Computed values

According to HSE06, the (001) surface of PtCu6 [I4/mmm] (11.4 Å film) (remark: doubtful: it includes the strain energy of another functional's geometry) has a surface energy σ of 1.41 J/m2.